Computed values

Calculations on HfSSe (space group P3m1) (+2% biaxial strain in (0001), no Poisson relaxation) with PBE+D3(BJ) yield a total energy per atom referenced to zero strain of 8.417 meV per atom and an average in-plane normal stress (+ tensile, − compressive) of 2.925 GPa.
With SevenNet-l3i5 (machine-learned potential), we obtain for GaLiSe2 (space group Ima2) an aggregate shear-wave velocity VS of 1.812 km s⁻¹ and a Debye temperature ΘD from the average sound velocity of 209.3 K.
With r2SCAN, we obtain for Ba3O8SrTi2 (space group Amm2) (using the Ba3SrZr2O8 cell parameters) a hole conductivity effective mass (directional harmonic mean) of 2.405 m₀.
Calculations on wurtzite SiGe (space group P63mc) with LDA yield a bulk modulus B of 86 GPa.
With LAK, we obtain for a freestanding sheet of AlInO3 a hole conductivity effective mass (directional harmonic mean) of 4.930 m₀.
With r2SCAN, we obtain for Ge6SSe3Te2 (space group C2/m) a calculated band gap of 0.00 eV.
Calculations on BaNiSnTe4 (space group I-4) with PET-OMat-S (machine-learned potential) (remark: without LO-TO splitting) yield an ω_max(Γ) of 200 cm-1.
Calculations on ordered InP0.4As0.6 (space group Imm2) with PET-MAD-S 1.6 (machine-learned potential) (remark: without LO-TO splitting) yield an ω_max(Γ) of 315 cm-1.
With r2SCAN, we obtain for GaIn2O6Sc (space group R3) a CBM effective mass of 0.30 m₀.
Calculations on Li3As (space group P63/mmc) (on the lattice of Li3P) with PBEsol yield a bulk modulus B of 50 GPa.
With PBEsol, we obtain for fluorite-type PtSn2 (space group Fm-3m) a bulk modulus B of 106 GPa.
Calculations on O6Pb2SnZr (space group I4mm) (biaxially strained by -0.5% in the (001) plane) with PBE yield a calculated band gap of 2.39 eV.
Calculations on Al2CuSe4 (space group Fd-3m) with WC yield a calculated band gap of 0.00 eV.
With HSE06@PBE, we obtain for F6SnZn (space group Pm) (biaxially strained by +2% in the (100) plane) a calculated direct gap Eg,dir of 4.025 eV.
Calculations on CdHgSTe (space group P3m1) (+1.6% biaxial strain in (0001), no Poisson relaxation) with PBEsol yield a total energy per atom referenced to zero strain of 4.364 meV per atom and an average in-plane normal stress (+ tensile, − compressive) of 1.550 GPa.
Calculations on dhcp Pd (space group P63/mmc) with PBEsol yield an electronic density of states near the Fermi level (within about 0.2 eV) of 2.192 states/eV per atom, a ⟨vF⟩ of 2.376 10⁵ m/s and a relative energy E_rel (reference: I4/mmm structure) of -27.71 meV per atom.